[MS0] NbCoAl [Pnma], (0 1 0) slab, t_film = 7.7 Å: E_vac − EF = 4.6 eV
[DFT-PBEsol] TaPd6Al [P4/mmm], neutral O interstitial, 32-atom cell, from the pure elements: formation energy E_f = 0.2 eV
[DFT-HSE06] MnTe2S6 [C2/m], neutral Te(i) defect, calculated in a cell of 27 atoms (remark: doubtful: the moment doesn't fit the electron count, so bands are partly filled on this k-mesh): calculated ε(lowest unoccupied) − ε(highest occupied) = 0.000 eV, cell spin magnetic moment = 10.25 μB, maximum atom-resolved spin moment = 3.909 μB
[B3PW91] AgCuAl2S4 [I-42m]: calculated max. energy gap near EF = 2.946 eV, calculated ε(lowest unoccupied) − ε(highest occupied) = 2.946 eV